Simulation summary

We ran r2SCAN meta-GGA on an H-decorated V_Si near the Si2N2O/Si(001) interface (distance from interface 1 into the Si: 3.5 Å) (remark: one site in one model; a broken-symmetry spin state; not checked against measurements) and found that its binding energy (positive if bound) relative to interstitial H 8.4 Å into the Si (Fermi level at the VBM of Si) is 1.96 eV and its binding energy (positive if bound) relative to interstitial H 8.4 Å into the Si (Fermi level at mid-gap of Si) is 2.34 eV.